{"formula": "monoclinic Tl2Cr2SiTe6", "sg": "C2/m", "xc": "r2SCAN+rVV10", "bandgap calculated with spin–orbit coupling (SOC) [eV]": 0.00}
{"formula": "Zr3Ru2IrGa3", "sg": "P-62m", "xc": "r2SCAN", "bandgap calculated with spin–orbit coupling (SOC) [eV]": 0.00}
{"formula": "tetragonal Ni12Al3Sb", "sg": "P4/mmm", "xc": "r2SCAN", "bandgap calculated with spin–orbit coupling (SOC) [eV]": 0.00}
{"formula": "Y2AuP2O", "sg": "C2/m", "xc": "HSE06", "bandgap calculated with spin–orbit coupling (SOC) [eV]": 0.00}
{"formula": "orthorhombic ordered RhSb0.5As0.5", "sg": "Pmn21", "xc": "r2SCAN", "bandgap calculated with spin–orbit coupling (SOC) [eV]": 0.00}
{"formula": "Zr3IrPd", "sg": "Cmcm", "xc": "r2SCAN", "bandgap calculated with spin–orbit coupling (SOC) [eV]": 0.00}
{"formula": "tetragonal Y2Pt4In3Ge", "sg": "P-4m2", "xc": "r2SCAN", "bandgap calculated with spin–orbit coupling (SOC) [eV]": 0.00}
{"formula": "cubic HfNbMoAl", "sg": "F-43m", "xc": "HSE06", "bandgap calculated with spin–orbit coupling (SOC) [eV]": 0.00}
{"formula": "orthorhombic Ni3Pt2", "sg": "Fdd2", "xc": "r2SCAN", "bandgap calculated with spin–orbit coupling (SOC) [eV]": 0.00}
{"formula": "rhombohedral Sc8PTe4S3", "sg": "R-3m", "xc": "r2SCAN", "bandgap calculated with spin–orbit coupling (SOC) [eV]": 0.00}
{"formula": "BiInO2", "sg": "P63/mmc", "xc": "HSE06", "bandgap calculated with spin–orbit coupling (SOC) [eV]": 0.00}
{"formula": "rhombohedral Sr3MgPt8", "sg": "R3m", "xc": "r2SCAN", "bandgap calculated with spin–orbit coupling (SOC) [eV]": 0.00}
{"formula": "monoclinic ordered Sr0.5Ca0.5LaTe2", "sg": "P2/m", "xc": "r2SCAN+rVV10", "bandgap calculated with spin–orbit coupling (SOC) [eV]": 0.00}
{"formula": "cubic CaAu4Sn", "sg": "F-43m", "xc": "HSE06", "bandgap calculated with spin–orbit coupling (SOC) [eV]": 0.00}
{"formula": "Ce4CmO9", "sg": "Imm2", "xc": "r2SCAN+U", "bandgap calculated with spin–orbit coupling (SOC) [eV]": 0.00}
{"formula": "Ce5Th3N8", "sg": "R-3m", "xc": "r2SCAN", "bandgap calculated with spin–orbit coupling (SOC) [eV]": 0.00}
{"formula": "ScNi2Ir", "sg": "P4/mmm", "xc": "r2SCAN", "bandgap calculated with spin–orbit coupling (SOC) [eV]": 0.00}
{"formula": "tetragonal LaIr2GeSi", "sg": "I4mm", "xc": "r2SCAN", "bandgap calculated with spin–orbit coupling (SOC) [eV]": 0.00}
{"formula": "monoclinic ScAuSb2", "sg": "Cm", "xc": "r2SCAN", "bandgap calculated with spin–orbit coupling (SOC) [eV]": 0.00}
{"formula": "tetragonal Ba2Cu2AmNbO8", "sg": "P4/mmm", "xc": "r2SCAN", "bandgap calculated with spin–orbit coupling (SOC) [eV]": 0.00}
{"formula": "tetragonal CaLaBiO", "sg": "P4/nmm", "xc": "HSE06", "bandgap calculated with spin–orbit coupling (SOC) [eV]": 0.00}
{"formula": "monoclinic Rh2SnTe", "sg": "P21/c", "xc": "HSE06", "bandgap calculated with spin–orbit coupling (SOC) [eV]": 0.00}
{"formula": "Y6SnTe3Se2", "sg": "C2/m", "xc": "HSE06", "bandgap calculated with spin–orbit coupling (SOC) [eV]": 0.00}
{"formula": "monoclinic La6SnBi5", "sg": "C2/m", "xc": "r2SCAN+rVV10", "bandgap calculated with spin–orbit coupling (SOC) [eV]": 0.00}